{"formula": "Zr₂NbMoC₄", "sg": "R3m, no. 160", "xc": "r2SCAN", "shear modulus [GPa]": 189, "Young's modulus [GPa]": 461, "Poisson ratio": 0.22, "density [g/cm³]": 7.35, "hydrostatic bulk modulus [GPa]": 277, "universal anisotropy index": 0.12}
{"formula": "Ag₂CdSnSeS₃", "sg": "Cm, no. 8", "xc": "r²SCAN+rVV10", "shear modulus [GPa]": 12.7, "Young's modulus [GPa]": 35.6, "Poisson ratio": 0.40, "density [g/cm³]": 5.18, "hydrostatic bulk modulus [GPa]": 57.4, "universal anisotropy index": 1.2}
{"formula": "TiTa₂Ru₃", "sg": "P4/mmm, no. 123", "xc": "r2SCAN", "shear modulus [GPa]": 90.0, "Young's modulus [GPa]": 242, "Poisson ratio": 0.34, "density [g/cm³]": 12.9, "hydrostatic bulk modulus [GPa]": 254, "universal anisotropy index": 0.17}
{"formula": "β-aluminium titanate", "sg": "Cmcm, no. 63", "xc": "r2SCAN", "shear modulus [GPa]": 105, "Young's modulus [GPa]": 268, "Poisson ratio": 0.28, "density [g/cm³]": 3.72, "hydrostatic bulk modulus [GPa]": 200, "universal anisotropy index": 0.32, "lab value": "Young's modulus 18 GPa (300 to 1260 K, mean over range, likely microcracked ceramic), Poisson's ratio 0.2, density 3.68 g/cm³ (theoretical full density)"}
{"formula": "mixed-valence perovskite CsAuI₃", "xc": "r²SCAN+rVV10", "shear modulus [GPa]": 7.2, "Young's modulus [GPa]": 18.9, "Poisson ratio": 0.31, "density [g/cm³]": 5.83, "hydrostatic bulk modulus [GPa]": 16.5, "universal anisotropy index": 1.7}
{"formula": "La₂Ni₃CuP₄", "sg": "P4̄m2, no. 115", "xc": "r2SCAN", "shear modulus [GPa]": 72.1, "Young's modulus [GPa]": 183, "Poisson ratio": 0.27, "density [g/cm³]": 6.79, "hydrostatic bulk modulus [GPa]": 131, "universal anisotropy index": 0.27}
{"formula": "LaY₂Al₂", "sg": "P4/mbm, no. 127", "xc": "r2SCAN", "shear modulus [GPa]": 34.3, "Young's modulus [GPa]": 84.7, "Poisson ratio": 0.24, "density [g/cm³]": 4.52, "hydrostatic bulk modulus [GPa]": 52.8, "universal anisotropy index": 0.31}
{"formula": "Gd2Ru2O7", "sg": "Fd-3m", "xc": "r2SCAN", "shear modulus [GPa]": 91.9, "Young's modulus [GPa]": 240, "Poisson ratio": 0.31, "density [g/cm³]": 7.79, "hydrostatic bulk modulus [GPa]": 206, "universal anisotropy index": 0.00}
{"formula": "Ni₆In₂N", "sg": "Fm3̄m, no. 225", "xc": "r2SCAN", "shear modulus [GPa]": 55.8, "Young's modulus [GPa]": 151, "Poisson ratio": 0.36, "density [g/cm³]": 9.27, "hydrostatic bulk modulus [GPa]": 176, "universal anisotropy index": 0.73}
{"formula": "La₄Au₃Ge", "sg": "Pmm2, no. 25", "xc": "r2SCAN", "shear modulus [GPa]": 18.6, "Young's modulus [GPa]": 51.2, "Poisson ratio": 0.37, "density [g/cm³]": 9.09, "hydrostatic bulk modulus [GPa]": 67.4, "universal anisotropy index": 1.5}
{"formula": "Ti3Cu4In2", "sg": "P-3m1", "xc": "r2SCAN", "shear modulus [GPa]": 56.9, "Young's modulus [GPa]": 148, "Poisson ratio": 0.30, "density [g/cm³]": 7.59, "hydrostatic bulk modulus [GPa]": 125, "universal anisotropy index": 1.6}
{"formula": "CuGaSeS", "sg": "Cc", "xc": "r2SCAN", "shear modulus [GPa]": 35.7, "Young's modulus [GPa]": 92.7, "Poisson ratio": 0.30, "density [g/cm³]": 5.04, "hydrostatic bulk modulus [GPa]": 77.1, "universal anisotropy index": 0.80}